Simulation summary

HSE06 hybrid DFT gives a neutral Al vacancy (site 5 of 5) in Ga2Al5P4As3 (P1) (28-atom cell) (remark: doubtful: the moment doesn't fit the electron count, so bands are partly filled on this k-mesh) a theoretical maximum gap around the Fermi energy of 1.434 eV, a theoretical energy of the lowest unoccupied state relative to the highest occupied state of 0.000 eV, a total magnetization of the cell of 1.756 Bohr magnetons and a maximum atom-resolved spin moment of 0.336 Bohr magnetons.
r2SCAN meta-GGA predicts that the (1 0 1) surface of ordered Hf₀.₈Ti₀.₂Zn (P4/mmm, tetragonal) (6.3 Å thin film) has a surface energy γ of 2.15 J/m².
HSE06 hybrid DFT predicts that the (0 0 1) surface of PuSb (plutonium monoantimonide) (Fm3̄m, cubic) (6.2 Å thin film) has a net magnetic moment μ of 2.50 μ_B/atom.
SG4 gives Si at the Al position (next to 1 Al) in Ca₅Al₄ (C2/m, monoclinic) (1-in-16 replacement) a N(E) within ~0.4 eV of EF of 0.717 states/eV per atom.
vdW-DF3-opt1 predicts that Sn at the Si position in Co₂CuSi₂ (P4/mbm, tetragonal) (1-in-12 replacement) has a N(E) within ~0.4 eV of EF of 0.356 states/eV per atom.
DD-PBE0 predicts that P at the S position (6-fold site) in Mg₆ZrS₈ (I4/mmm, tetragonal) (1-in-16 replacement) has a theoretical energy of the lowest unoccupied state relative to the highest occupied state of 0.000 eV.
MS0 predicts that the (112̄0) surface of HfTeH₂ (R3m, rhombohedral) (5.3 Å thin film) has a theoretical energy band gap of 0.94 eV.
r2SCAN+SOC gives ZrVGe (I4/mmm, tetragonal) a N(E) within ~0.4 eV of EF of 0.561 states/eV per atom.
LAK predicts that TaWGeSi₃ (P4mm, tetragonal) has a N(E) within ~0.4 eV of EF of 0.211 states/eV per atom.
DFT (PBEsol) predicts that Be₂Zn₃SSe₄ (Cm, monoclinic) has a compression modulus of 72 GPa.
PET-OMAD-S (machine-learned potential) gives ScPd6Ge2 (P-62m) a shear modulus (VRH average) of 45.81 GPa, a Young's modulus E in the Hill approximation of 125.1 GPa, a stiffness matrix element C11 of 228.5 GPa, a stiffness matrix element C12 of 155.3 GPa, a stiffness matrix element C13 of 123.6 GPa and a stiffness matrix element C33 of 168.0 GPa.
DFT (PBEsol) predicts that a (010) film of Y₂GeAs (about 11 Å thick, orientation given in the ordered crystal's axes, with scandium in place of the outermost yttrium) has a theoretical energy band gap of 0.00 eV.
DFT (PBEsol) predicts that Ti3Mo2C5 (C2/m) has a theoretical energy band gap of 0.00 eV.
SCAN+rVV10 predicts that Nb₃W₆TaMo₂ (Immm, orthorhombic) has an atomic volume of 16.2 A^3/atom.
r2SCAN meta-GGA predicts that a neutral Mg vacancy in LiMgCl2Br (P21/m) (30-atom cell) has a mean outward NN displacement Δr around the defect of 0.323 Å and a largest host-atom relaxation distance of 1.263 Å.
r2SCAN+D4 gives Te substituting for Cl (18-fold site) in Ba7F12Cl2 (P-6) (1 in 4) a theoretical maximum gap around the Fermi energy of 4.036 eV and a theoretical energy of the lowest unoccupied state relative to the highest occupied state of 0.458 eV.
r2SCAN meta-GGA gives the (0 0 1) surface of HfTiN (C2/m, monoclinic) (9.7 Å thin film) an electron work function of 3.89 eV.
r2SCAN meta-GGA predicts that HfZr₂W₃N₆ (P3, trigonal) has a theoretical energy band gap of 0.00 eV.
r2SCAN meta-GGA predicts that NbNi₈ (I4/mmm, tetragonal) has a N(E) within ~0.2 eV of EF of 0.979 states/eV per atom, a spin polarisation near the Fermi level of -61.37 % and a maximum atom-resolved spin moment of 0.431 Bohr magnetons.
r2SCAN+SOC predicts that the (1 0 0) surface of Nb₄Pt (Fmmm, orthorhombic) (3.4 Å thin film) has an electron work function of 3.70 eV.
MACE-MPA-0 (machine-learned potential) gives the (1 1 0) surface of Ta₃MoN₄ (P2/m, monoclinic) (10.0 Å thin film) a surface energy γ of 1.92 J/m².
r2SCAN+rVV10 gives Ge substituting for Al in AgAlSe2O8 (C2/m) (1 in 4) (remark: doubtful: it includes the strain energy of another functional's geometry) an energy of substitution of 5.99 eV.
r2SCAN meta-GGA predicts that Bi substituting for P (6-fold site) in WP2 (C2/m) (1 in 24) has an a of 8.571 Å, a lattice constant b of 3.215 Å, a unit-cell parameter c of 7.508 Å, a doped-site bond distance d_avg, averaged over the 6 nearest neighbours of 2.715 Å and a relative variation of the volume per atom of 2.582 %.
r2SCAN meta-GGA gives Zr₄NbC₂N₃ (R3m, rhombohedral) a N(E) within ~0.4 eV of EF of 0.261 states/eV per atom.